Calculated properties

When CaTiIr (No. 129) is calculated with r2SCAN meta-GGA, the minimum Ti–Ir interatomic distance is 2.52 Å and the minimum Ca–Ir interatomic distance is 3.27 Å.
When C7H7MnN7O (No. 9) is calculated with r2SCAN+rVV10, the minimum C–H interatomic distance is 1.08 Å, the closest N–N contact distance is 1.17 Å, the minimum C–O interatomic distance is 1.23 Å, the minimum C–N interatomic distance is 1.33 Å and the minimum Mn–N interatomic distance is 2.13 Å.